DFT results

We ran DFT-PBEsol on Sr3MgO4 [Pm-3m] (remark: doubtful: the cell and its end members may not have kept one structure) and found that its enthalpy of mixing ΔH_mix from the Fm-3m end members SrO and MgO is 219.6 meV atom⁻¹.